First-principles data

ClPZn2 [No. 122] by r2SCAN+rVV10 => energy of formation -0.67 eV/atom